Q: What does HSE give for TaW$_{4}$Mo$_{5}$ (110) (P4/mmm, tetragonal) (8.9-Å-thick slab)?
A: The work function Φ is 4.77 eV.